Computed values

formula; space group; case; method; density of states within about 0.4 eV of the Fermi level [states/eV per atom]
ordered Sn0.25Ge0.75; R-3m; neutral Sn_Ge (site 3 of 3), supercell size: 32 atoms; DFT (PBEsol); 0.097
AuInSn; P42/mmc; -; optB88-vdW; 0.371